Computed values

## amorphous SiO2 with 4.1 OH per nm², C atom (in C7H8OSi; bonded to 2 C and Si) of the adsorbed product of the step O-H* + O-SiPh(OMe)2* → (O)2SiPh(OMe)* + MeOH (earlier: SiPh(OMe)3 binds at O-H and loses OMe as MeOH), coverage 0.69 per nm²
r²SCAN on r²SCAN+rVV10 geometries results
remark: one small patch, and a learned potential made the glass; the surface is metastable, as it has a lower form; the product may have lower forms
atoms-in-molecules (AIM) charge on C in the ground state: -0.68 e
Bader charge on C in the core-hole state, including the charge of the hole: -1.52 e
number of electrons gained by the adsorbate on core-hole formation from Bader analysis, which overestimates the charge transfer: 0.10